formula; symmetry; system; functional; result
Ti₃Ta₃C₄Si₂; P3m1; -; rSCAN; DOS within ~0.4 eV of EF 0.349 states/eV per atom
LaCoGe; P4/nmm; -; BEEF-vdW; "DOS within ~0.4 eV of EF 0.884 states/eV per atom; DOS spin polarization near EF 3.42 %; highest spin magnetic moment among all atomic sites 0.758 Bohr magnetons"
Hf4Al2SiGe3; Cm; -; DFT-r2SCAN; "DOS within ~0.4 eV of EF 0.371 states/eV per atom; highest Γ-point phonon frequency of the simulation cell 407.1 cm-1; E_mix (ref. Hf₂AlSi₂ and Hf₂AlGe₂, both Immm) 4.024 meV per atom"
Nb₄Co₃Ir₅; P2/m; -; PBEsol+SOC; "DOS within ~0.4 eV of EF 1.296 states/eV per atom; highest spin magnetic moment among all atomic sites 0.609 Bohr magnetons; maximum absolute local orbital moment 0.050 Bohr magnetons"
Ta₂VCo₃; R-3m; -; HSE12s; "DOS within ~0.4 eV of EF 0.568 states/eV per atom; highest Γ-point phonon frequency of the simulation cell 379.8 cm-1"
Sn₃BiSbSe₆; P312; -; DFT-r2SCAN; "DOS within ~0.4 eV of EF 0.122 states/eV per atom; highest Γ-point phonon frequency of the simulation cell 164.3 cm-1"
W₃Pt₆CoCu₂; Cmmm; -; DFT-PBEsol; "DOS within ~0.4 eV of EF 0.757 states/eV per atom; DOS spin polarization near EF -36.73 %; shear modulus (VRH average) 121.3 GPa; E_Hill 315.2 GPa; highest Γ-point phonon frequency of the simulation cell 231.6 cm-1; highest spin magnetic moment among all atomic sites 1.860 Bohr magnetons"
Mn₂Ru₄Al₃In₃; I4/mmm; -; DFT-HSE06; "DOS within ~0.4 eV of EF 0.282 states/eV per atom; DOS spin polarization near EF -27.86 %; highest spin magnetic moment among all atomic sites 4.313 Bohr magnetons"
Cu₃Au₃Ga₂; Fmmm; -; WC; DOS within ~0.4 eV of EF 0.319 states/eV per atom
Ta₃Pb; Cmmm; -; DFT-PBEsol; "DOS within ~0.4 eV of EF 0.711 states/eV per atom; highest Γ-point phonon frequency of the simulation cell 185.6 cm-1"
La₃SbBiAs; C2/c; pressure: 1.5 GPa; DFT-r2SCAN; DOS within ~0.4 eV of EF 0.128 states/eV per atom
MgTa₃B₈; P6/mmm; -; r2SCAN-L; DOS within ~0.4 eV of EF 0.248 states/eV per atom
MgNi₂AuN; P4/mmm; -; r2SCAN+SOC; DOS within ~0.4 eV of EF 0.603 states/eV per atom
Nb₂MoRu₉; P-3m1; -; WC; DOS within ~0.4 eV of EF 1.065 states/eV per atom
Cs₄BiSb₃N₄; Cm; -; TM; DOS within ~0.4 eV of EF 0.591 states/eV per atom
AlB2-type ScB2; P6/mmm; -; DFT-HSE06; DOS within ~0.4 eV of EF 0.221 states/eV per atom